Computed values

CaSi2 (space group C2/m), Sr substituting for Ca, 1 in 12 | r2SCAN | ΔE_sub 0.27 eV
Cd2PCl, (11-20) film, about 9 Å thick (on the ordered crystal's own axes), with Sb for the outermost P | HSE06@PBE | computed minimum direct energy gap 1.461 eV
CsCl-type FeRh(110) slab, 6.3 Å film | RPBE | magnetic moment 2.13 μB/atom
rhombohedral ordered Cd0.75Zn0.25S0.5Se0.5 (space group R3m, #160) | PBEsol+D3 | computed maximum gap around the Fermi energy 0.927 eV | computed energy separation between the highest filled and lowest empty states 0.927 eV
Ru2CoCu (space group Pmmm) | SevenNet-l3i5 (machine-learned potential) | ΔEf 0.29 eV per atom
ordered GeSe0.25S0.75, sheet | WC (remark: doubtful: it includes the strain energy of another functional's geometry) | ΔE_mix vs. isostructural 2D GeSe and 2D GeS 7.067 meV/atom
trigonal Ta3Nb2VN6 (space group P321, #150) | PBE | electronic density of states near the Fermi level (within about 0.4 eV) 0.162 states/eV per atom
monoclinic ordered SnS1.75Se0.25 (space group Cm, #8), sheet, 2 layers | PBE+D3 (remark: doubtful) | electron affinity 5.50 eV